Calculated properties

At the PBEsol ΔSCF on r2SCAN+rVV10 geometries level, a surface Ni atom (bonded to H and 4 Si, and to Si of the adsorbate; 0.2 Å above the adsorbate-free surface's top heavy atom) beside intact adsorbed SiH3(NiPr2) on bare NiSi(010), in the setting Pnma, whose b is the shortest axis (coverage 0.89 per nm²) (remark: its lab check passed, but had no case like this; the thin slab distorts; the surface is metastable, as it has a lower form; its calibration, in a metal, may not carry over) shows a binding energy of the Ni 2p3/2 photoemission line (zero at the Fermi level, calibrated using one measured line) of 853.76 eV.
At the r2SCAN ΔSCF on r2SCAN+rVV10 geometries level, a surface Ni atom (bonded to 6 Al and 3 Ni, and to C and Ni of the adsorbate; level with the adsorbate-free surface's top heavy atom; one of 2 alike) beside intact adsorbed Ni(CO)4 on NiAl(110) (clean surface) (coverage 1.08 per nm²) (remark: its lab check passed, but had no case like this; partly dissociated, with a bond stretched by over 18%; at best metastable, as a reacted form is lower) shows a binding energy of the Ni 2p3/2 photoemission line (zero at the Fermi level, calibrated using one measured line) of 853.70 eV, a Ni 2p3/2 core-level shift with respect to the substrate line of 0.83 eV, a Ni 2p3/2 core-level shift excluding final-state screening, relative to the same line of the substrate of 0.76 eV and a Ni 2p3/2 XPS shift due to final-state effects, measured from the substrate's own peak of 0.07 eV.